clean RuAl(110), surface Ru atom (bonded to 6 Al and 4 Ru, and to S of the adsorbate; 0.1 Å above the adsorbate-free surface's top heavy atom; one of 2 alike) beside intact adsorbed SO2, surface coverage 1.00 nm⁻² | r2SCAN ΔSCF on r2SCAN+rVV10 geometries (remark: its lab check passed, but had no case like this; its calibration, in a metal, may not carry over) | Ru 3d5/2 binding energy (referenced to the Fermi level, calibrated to one measured line) 278.86 eV